Calculated properties

| formula | system | theory | remark | result |
|---|---|---|---|---|
| decomposition of Si$_3$H$_8$* to SiH$_3$SiH$_2$SiH$_2$* + H* over Co/Si-terminated CoSi(100) in the presence of coadsorbed CO (3.4 nm⁻²) | simulation cell of 1.17 nm² in the surface plane | r2SCAN+rVV10//rev-vdW-DF2 | not checked against measurements; it may split as it lands; an adsorbate has partly split; the slab's lower magnetic state isn't used | reaction energy with each species adsorbed separately -0.81 eV |
| the reaction NH3* + O* → NH2* + OH* on Mo/Si-terminated tetragonal MoSi2(110) | - | optB88-vdW//rev-vdW-DF2 | not checked against measurements | reaction energy with each species adsorbed separately 0.48 eV |
| non-crystalline Al$_3$O$_3$N | reaction Al-O + HCl → Al-Cl + H-O of one molecule with one Al-O bond, cleavage of one typical 1.83 Å bond between the attacked Al (bonded to 4 O, 1 N) and O (bonded to 3 Al, at 114° and 129° to the cleaved bond) | rev-vdW-DF2 on r2SCAN+rVV10 geometries | the same calculation in r2SCAN+rVV10 missed its lab check on reaction energies; a learned potential made the glass; other bonds change too; the search is unsure in glasses with a metal; the molecule falls apart with no barrier; the attacked bond doesn't fully break | E(product) − E(empty glass) − E(free molecule) 3.02 eV |
| loss of one I atom from adsorbed CH$_3$I to the surface, forming CH$_3$* and I*, on Al-terminated Ni$_2$Al$_3$(10$\bar{1}$1) | - | RPBE//rev-vdW-DF2 | not checked against measurements | reaction energy with each species adsorbed separately -2.33 eV |
| NiCl$_2$(10$\bar{1}$4) surface | ligand transfer Cl* + Zn(CH3)2 → CH3* + ZnCl(CH3), which hands CH3 to a top Ni atom (originally bonded to 5 Cl), lateral cell area of 1.44 nm² | RPBE//r2SCAN+rVV10 | not checked against measurements; its electronic state is in doubt; the product has a lower form | energy of the separated products relative to the separated reactants 0.29 eV |
| otherwise H-covered InN(0001) | reaction N2H4(g) + CH3* → N2H3* + CH4(g) (exchange with a surface group; the molecule's H atom bonds to the surface group's C atom, and the rest of the molecule stays on the surface) at a surface In atom, H on three top atoms in four, a neighbouring In bears H, 1.30 nm² cell | RPBE//r2SCAN+rVV10 | not checked against measurements; its electronic state is in doubt | reaction energy with both reactants and products at infinite separation -0.21 eV; E$_{des}$ of the gaseous product -0.18 eV |
| elementary step SiFI3* → SiI3* + F* over the silicon-terminated (021) facet of C49-phase TiSi2 (axis convention a < c < b) | - | rev-vdW-DF2 | not checked against measurements; the surface itself rearranges; an adsorbate has partly split | reaction energy with each species adsorbed separately -1.16 eV |
| step H$_2$O$_2$* + Cl* → OOH* + HCl* on Rh(111) with a preadsorbed Cl coverage of 6.0 nm⁻² | simulation cell of 1.01 nm² in the surface plane | r2SCAN+rVV10//rev-vdW-DF2 | not checked against measurements; an adsorbed state may be short-lived; the slab's lower magnetic state isn't used | reaction energy with each species adsorbed separately 1.09 eV |
| the reaction NH3* → NH2* + H* on Ir(211) precovered with 1.6 hfac per nm² | 1.82 nm² cell, hfac: hexafluoroacetylacetonate | RPBE//rev-vdW-DF2 | not checked against measurements | reaction energy with each species adsorbed separately -0.23 eV |
| the reaction SiN(CH3)2* → N(CH3)2* + Si* on Ni/Si-terminated NiSi(010) (axes b < a < c) | - | rev-vdW-DF2 | not checked against measurements | reaction energy with each species adsorbed separately 0.08 eV |
| scission of surface-bound CH$_3$N(CH$_3$)CH$_2$CH$_2$N(CH$_2$)CH$_2$ into surface-bound CH$_3$N(CH$_3$)CH$_2$CH$_2$NCH$_2$ and CH$_2$ on the Co/Si termination of CoSi$_2$(110) | - | RPBE//rev-vdW-DF2 | not checked against measurements | reaction energy with each species adsorbed separately -1.20 eV |
| non-crystalline GeO$_2$ | reaction Ge-O + HCl → Ge-Cl + H-O of one molecule with one Ge-O bond, one bond chosen as representative, 1.75 Å long, coordination 4 O at the attacked Ge and 2 Ge at the leaving O, angle at that O 126° | rev-vdW-DF2 on r2SCAN+rVV10 geometries | the same calculation in r2SCAN+rVV10 missed its lab check on reaction energies; a learned potential made the glass | E(product) − E(empty glass) − E(free molecule) 0.39 eV |
| amorphous H$_{12}$Si$_{108}$ (a-Si:H, 10 at.% H) | reaction Si-H + HBr → Si-Br + H2 of one molecule with one Si-H bond, one 1.49 Å target bond screened for a low TS, attacked Si coordinated by H (1.49 Å), Si (2.32 Å), Si (2.32 Å) and Si (2.35 Å), leaving H coordinated by 1 Si | PBE0-D3(BJ) on r2SCAN+rVV10 geometries | the same calculation in r2SCAN+rVV10 missed its lab check on reaction energies; a learned potential made the glass; some cells of the glass have a lower form | reaction energy E$_{rxn}$ (w.r.t. the isolated molecule and bare glass, by-product outgassed, negative if downhill) -0.55 eV |
| Ge(110) surface with its remaining dangling bonds terminated by H | reaction Ga(CH3)2* + H* → GaCH3* + CH4(g) (elimination from an adsorbed fragment; the group's CH3 leaves with the other site's H) at two bonded surface atoms (Ge-Ga(CH3)2 and Ge-H), 1.36 nm² slab cell | ωB97M-V//r2SCAN+rVV10 with a CCSD(T) cluster correction | not checked against measurements | ΔE$_{rxn}$ (separated products) 0.94 eV; reaction energy ΔE before by-product desorption, products adsorbed 0.73 eV; E$_{des}$ of the gaseous product 0.20 eV |
| conversion of adsorbed N$_2$H$_4$ to adsorbed NH$_2$NH plus adsorbed hydrogen on Ru(0001) covered beforehand by 2.0 TMM per nm² | 1.02 nm² cell, tmm: trimethylenemethane | RPBE//rev-vdW-DF2 | not checked against measurements | reaction energy with each species adsorbed separately -0.76 eV |
| amorphous SiO2 with 4.1 OH per nm² | reaction O-H* + O-GeF3* → (O)2GeF2* + HF (later ligand exchange; following O-H* + GeF4 → O-GeF3* + HF; the grafted Ge is bonded to one O and one OH of the surface), 1.45 nm² cell | ωB97M-V//r2SCAN+rVV10 | not checked against measurements; one patch of a glass that a learned potential made | ΔE$_{rxn}$ (separated products) 0.62 eV; reaction energy ΔE before by-product desorption, products adsorbed 0.42 eV; E$_{des}$ of the gaseous product 0.19 eV |
| splitting of cyclo[CH$_2$CH$_2$CH$_2$CHCH$_2$CH$_2$CHCH] into cycloocta-1,5-diene and atomic hydrogen on platinum (111) (all species adsorbed) | cod: 1,5-cyclooctadiene | optB88-vdW//rev-vdW-DF2 | not checked against measurements | reaction energy with each species adsorbed separately 0.10 eV |
| β-Si3N4(0001) with 6.0 F and 6.0 NH per nm² | etch step (*N)SiF3 + Cl(g) → *N• + SiClF3(g) (Cl• breaking the last Si-N back bond, from the Si side; once the site has reacted with 2 HF), 1.50 nm² cell | HSE06-D3(BJ)//r2SCAN+rVV10 with a ωB97M-V cluster correction | not checked against measurements; without the halogen atom's spin-orbit coupling | energy of the separated products relative to the separated reactants 0.30 eV; final-state energy before desorption, relative to the separated reactants -0.10 eV |
| the reaction Al(EtCp)(CH3)2* → Al(EtCp)(CH3)* + CH3* on Al/Ru-terminated RuAl(110) | - | RPBE//rev-vdW-DF2 | this method puts whole depositions too far uphill; an adsorbate's ring lies on the surface, and has nearly left its metal | reaction energy with each species adsorbed separately -0.24 eV |
| dissociation of adsorbed Al(CH$_3$)I into adsorbed AlI and CH$_3$ on the (101) surface of θ-CuAl$_2$, Al/Cu-terminated | - | RPBE//rev-vdW-DF2 | this method puts whole depositions too far uphill | reaction energy with each species adsorbed separately 0.02 eV |
| amorphous Si$_2$N$_2$O with surface concentrations [NH$_2$] = 1.7 nm⁻², [OH] = 3.4 nm⁻² and [NH] = 3.4 nm⁻² | etch step (*NH)2(*O)Si(OH) + H2O(g) → (*NH)(*O)Si(OH)2 + *NH2 (H2O breaking the Si-N back bond, with a neighbouring group of the surface as the proton's relay), at the Si atom initially bonded to two O (1.62, 1.66 Å) and two N (1.70, 1.73 Å), 1.73 Å bond cleaved, 1.18 nm² surface cell | RPBE//r2SCAN+rVV10 | not checked against measurements; its edge-sharing tetrahedra may be unusually reactive; one patch of a glass that a learned potential made; one site of one small amorphous model; the surface is metastable, as it has a lower form | ΔE$_{rxn}$ from isolated reactants to product -0.03 eV |
| α-AlF$_3$(01$\bar{1}$2), 5c site | ligand transfer F* + BCl3 → Cl* + BFCl2, which hands Cl to a top Al atom (originally bonded to 5 F), lateral cell area of 1.92 nm² | HSE06-D3(BJ)//r2SCAN+rVV10 | not checked against measurements; the ligand ends on another atom | energy of the separated products relative to the most strongly bound state found 1.06 eV |
| wurtzite ZnO(0001), fluorinated, bridging F at 5.6 nm⁻² | etch step *ZnF2 + *O + HF(g) + HF(g) → *ZnF2-F + *O-H + HF(g), where F is shared with Zn and Zn (HF splitting its H-F bond over ZnF2 and O, with a second HF as the proton's relay), periodic slab with a lateral area of 1.08 nm² | HSE06-D3(BJ)//r2SCAN+rVV10 | not checked against measurements; other bonds change too; the polar slab has an unscreened field; the product isn't quite the equation's | E$_{rxn}$ (non-interacting products minus non-interacting reactants) -0.73 eV; adsorbed product complex energy with respect to the isolated reactants -1.53 eV; desorption energy of the gas-phase product 0.80 eV |
| CCHCHCHC(ads) → CCHCCHC(ads) + H(ads) on TiSi(210) (Si termination, b < c < a setting) | - | optB88-vdW//rev-vdW-DF2 | not checked against measurements | reaction energy with each species adsorbed separately 0.41 eV |